DFT results

We ran HSE06 (partly with r²SCAN force constants) + T-matrix and Boltzmann transport on Sn on As's site in zinc-blende GaAs (F-43m) (charge -1, no free-carrier scattering, 1e20 defects/cm³) (remark: the same calculation in r2SCAN missed its lab check on dopants that give free carriers; the defect's scattering is probably a little low) and found that its defect contribution to the mean phonon scattering rate at 0.5 THz is 0.011 ns⁻¹, its defect contribution to the mean phonon scattering rate at 1 THz is 0.25 ns⁻¹, its defect contribution to the mean phonon scattering rate at 1.5 THz is 3.1 ns⁻¹, its defect contribution to the mean phonon scattering rate at 2 THz is 59 ns⁻¹, its defect contribution to the mean phonon scattering rate at 3 THz is 36 ns⁻¹ and its defect contribution to the mean phonon scattering rate at 4 THz is 2.2 ns⁻¹. We ran r²SCAN-D4//PBE0-D3(BJ) on the gas-phase reaction BH2(NHtBu) → BH2(NH2) + Me2C=CH2 (remark: not checked against measurements) and found that its reaction enthalpy at 298 K is 67.0 kJ/mol. When the splitting of Al(CH3)F* into AlF* and CH3* on the Al3Ta(110) surface with aluminum as the outermost layer is calculated with rev-vdW-DF2 (remark: this method puts whole depositions too far uphill), the ΔE_rxn (species adsorbed separately) is 0.83 eV. When an isolated pair of neutral Zr and Os atoms (lowest electronic state found, relative to the separate atoms) is calculated with scalar-relativistic CCSD(T) (remark: not checked against measurements), the interaction energy at a separation of 0.7 Å is 1059.5 eV, the interaction energy at a separation of 0.9 Å is 373.6 eV and the interaction energy at a separation of 1 Å is 223.0 eV. When MgAlSi (Pnma) is calculated with DFT-r2SCAN (remark: not checked against measurements), the (ρ₀λ)_a, constant mean free path is 38.3 ×10⁻¹⁶ Ω m², the ρ₀λ product along b (constant mean free path approximation) is 10.1 ×10⁻¹⁶ Ω m², the resistivity–mean free path product for transport along c, constant-λ approximation is 12.9 ×10⁻¹⁶ Ω m² and the directionally averaged resistivity–mean free path product, constant-λ approximation is 14.8 ×10⁻¹⁶ Ω m². When the reaction HfCp(NMe2)3 → C11H22HfN3* + H* (by C-H scission; HfCp(NMe2)3 = (cyclopentadienyl)tris(dimethylamido)hafnium) at a full inhibitor layer of pyridine (bound by pyridine → C5H4N* + ½ H2; 4.7 per nm²), less one molecule per cell, on Cu(111) (clean surface) (1.48 nm² cell, gas at 10 Pa) is calculated with transition-state theory on rev-vdW-DF2//r²SCAN+rVV10 (remark: not checked against measurements; a product has no bond to the surface, and might desorb; assumes that the H is carried off; with estimated vibrations), the log₁₀ of the net reaction rate per surface site (s⁻¹) at 150 °C, side reactions ignored is -12.1, the log₁₀ of the net reaction rate per surface site (s⁻¹) at 250 °C, side reactions ignored is -10.3 and the log₁₀ of the net reaction rate per surface site (s⁻¹) at 350 °C, side reactions ignored is -9.0. We ran r²SCAN+rVV10 on H2 adsorbed on native copper oxide modeled as Cu2O(100) with 5.6 bridging OH nm⁻² (1.43 nm² cell) and found that its difference in cell dipole moment, after minus before adsorption (positive if its positive end points outward) is 0.01 e Å, its adsorption-energy ZPE correction is 0.04 eV and its molar entropy of adsorption (harmonic) at 250 °C and 1 bar is -62 J/(mol K). When ClF3 adsorbed on Cl-terminated Si(100)-(2×1) with one Cl per dimer atom (coverage 0.85 per nm², reacted: split into Cl (on Si) and 3 × F (on Si), 3 Cl-F bonds opened) is calculated with RPBE-D3//r²SCAN+rVV10 (remark: not checked against measurements; other products may be lower), the reaction energy for chemisorption from the gas, with reaction at the surface (negative = exothermic) is -9.29 eV. We ran rev-vdW-DF2 on atomic Cl adsorbed on Si-terminated C54-TiSi2(111) precovered with 3.7 N(CH3)2 per nm² (1.36 nm² cell) (remark: this method missed its lab check on clean surfaces) and found that its chemisorption or physisorption energy (negative if bound) is -3.39 eV and its change in adsorption energy relative to the clean surface (positive = weaker binding) is -0.09 eV. When the removal of one surface atom as GaCl3(g) on rearranged configuration of the OH-covered amorphous InGaZnO4 surface after exchange of 3.4 OH groups per nm² for Cl (1.16 nm² cell) is calculated with RPBE//r²SCAN+rVV10 (remark: not checked against measurements; a rebuilt layer, which a real surface needn't reach; an upper bound; one patch of a glass that a learned potential made), the minimum removal energy over the sites sampled, any ligands coming from the surface is 3.82 eV. We ran CCSD(T)//ωB97X-D3(BJ) on the gas-phase dissociative electron attachment e⁻ + MoMeCl3 → MoCl3 + CH3⁻ (remark: not checked against measurements) and found that its minimum energy thermochemically required for the reaction at 0 K is 2.19 eV. We ran PBEsol on r²SCAN geometries on interstitial Cu in amorphous InGaZnO4 (Fermi level at mid-gap) (remark: not checked against measurements; a learned potential made the glass) and found that its ground-state charge state is 2 e. When polar orthorhombic HfO2 (space group Pca2₁) ((101) film at 0% biaxial strain, single domain, axis 1 the long one and 3 along the polarization as counted from fluorite) is calculated with DFT (LDA) (remark: not checked against measurements), the stiffness tensor element c11 is 434 GPa, the stiffness tensor element c22 is 420 GPa, the stiffness tensor element c33 is 404 GPa, the stiffness tensor element c23 is 141 GPa, the stiffness tensor element c13 is 136 GPa and the stiffness tensor element c12 is 174 GPa. When tricarbonyl(cycloheptatriene)molybdenum adsorbed on a full inhibitor layer of acetic acid (bound by AcOH + OH* → C2H3O2* + H2O; 5.4 per nm²), less one molecule per cell, on amorphous Al2O3 surface with an OH density of 7.2 nm⁻² (1.11 nm² cell) is calculated with HSE06-D3(BJ)//r²SCAN+rVV10 (remark: not checked against measurements; one patch of a glass that a learned potential made; the reference layer relaxed to a lower form; the slab has a lower form), the molecular E_ads, negative for exothermic adsorption is -0.92 eV. When the reaction H(surface) + HI(g) → I(surface) + H2(g) on Ge(111), with one H on each top Ge atom, after replacing 0.8 H per nm² by I (1.25 nm² cell) is calculated with RPBE//r²SCAN+rVV10 (remark: r2SCAN+rVV10 missed its lab check on metals), the avg. reaction energy, zero to current coverage is -0.80 eV. When Sb dissolved interstitially in a-SiCN:H with 39% H (Fermi level at mid-gap) is calculated with PBEsol on r²SCAN geometries (remark: not checked against measurements; the glass is a bond-switching model), the ground-state charge state is 0.00 e. When the (111) twin boundary in MnP-type NiSi is calculated with RPBE (remark: not checked against measurements), the grain boundary energy is 0.652 J m⁻². We ran ωB97M-V//ωB97X-D3(BJ) on gaseous Mo(CO)4(OH2) (name: aquatetracarbonylmolybdenum) (remark: not checked against measurements; far from the other functionals) and found that its adiabatic ionization energy is 7.11 eV. We ran DFT-r2SCAN on the nearest metal to an H on metal at an O vacancy holding one H (charge -1; with two electrons trapped on metals) in amorphous ternary oxide containing indium and gallium in a mole ratio of 3 to 1 (remark: such values missed their lab check; a learned potential made the glass; most sites may ionize in a larger cell; some sites include a lasting rearrangement of the glass; most sites are probably less stable than at charge +1) and found that its gallium-71 quadrupolar coupling magnitude C_Q averaged across 5 sites where the atom is gallium is 16.2 MHz, its smallest absolute ⁷¹Ga NQCC (C_Q) across 5 sites where that atom is Ga is 10.7 MHz, its greatest absolute value of e²qQ/h (C_Q) for ⁷¹Ga among 5 such sites occupied by gallium is 22.8 MHz and its 1σ spread of the ⁷¹Ga NQCC (C_Q, absolute value) across 5 Ga-occupied sites is 4.4 MHz. When LuRuB2 (Pnma) (r2SCAN structure, axes b < a < c) is calculated with PBEsol + Boltzmann transport with a constant relaxation time (remark: the same calculation in r2SCAN missed its lab check on Hall coefficients for a constant mean free path), the ordinary low-field Hall coefficient RH for B ∥ a at 295 K (negative for electrons) is 3.53 ×10⁻¹⁰ m³/C, the ordinary low-field Hall coefficient RH for B ∥ b at 295 K (negative for electrons) is 4.49 ×10⁻¹⁰ m³/C, the low-field ordinary Hall coefficient RH at 295 K for B ∥ c is 4.47 ×10⁻¹⁰ m³/C and the orientation-averaged normal Hall coefficient at 295 K (low field, negative for n-type conduction) is 4.16 ×10⁻¹⁰ m³/C. We ran a collision-limit estimate on CCSD(T)//PBE0-D3(BJ) on the gas-phase reaction InMe2(SH) → InMe2 + SH (remark: not checked against measurements) and found that its log10(k∞,max/s⁻¹) at 200 °C is -19.1, its log10(k∞,max/s⁻¹) at 300 °C is -12.8 and its log10(k∞,max/s⁻¹) at 400 °C is -8.3. We ran PBE0-D3(BJ)/SMD//B3LYP-D4 with no outer waters and a literature proton hydration energy on the aqueous half-reaction [VOF4(H2O)]⁻ + e⁻ ⇌ [VOF4]²⁻ + H2O (remark: the same calculation in ωB97M-V/SMD missed its lab check; the method's mean absolute error on like measurements is 0.38 V) and found that its standard redox potential (vs. SHE) is 0.53 V. We ran rev-vdW-DF2//r²SCAN+rVV10 on dicarbonyl(cyclopentadienyl)cobalt adsorbed on a full inhibitor layer of bis(dimethylamino)dimethylsilane (bound by SiMe2(NMe2)2 → SiC6H17N2* + ½ H2; 1.9 per nm²), less one molecule per cell, on Ru(0001) (clean surface) (1.57 nm² cell) (remark: not checked against measurements) and found that its molecular E_ads, negative for exothermic adsorption is -2.99 eV. We ran transition-state theory on HSE06-D3(BJ)//r²SCAN+rVV10 on the etch step (*N)3Si(NH2) + HF(g) + HF(g) → (*N)2SiF(NH2) + *NH + HF(g) (HF breaking the Si-N back bond, with a second HF as the proton's relay) on β-Si3N4(10-10) with 4.5 NH2 and 4.5 NH per nm² (1.32 nm² cell) (remark: r2SCAN+rVV10 missed its lab check on barriers; a higher saddle may lie on the way; a lower adsorbed state, with the proton already passed, may exist; a lower path may exist; a proton is already shared or passed in the adsorbed state; the saddle covers only a later part of the step) and found that its log10 of the rate constant in s⁻¹ for reaction from the adsorbed state at 25 °C is -23.1, its log10 of the rate constant in s⁻¹ for reaction from the adsorbed state at 250 °C is -7.5 and its log10 of the rate constant in s⁻¹ for reaction from the adsorbed state at 600 °C is 0.9.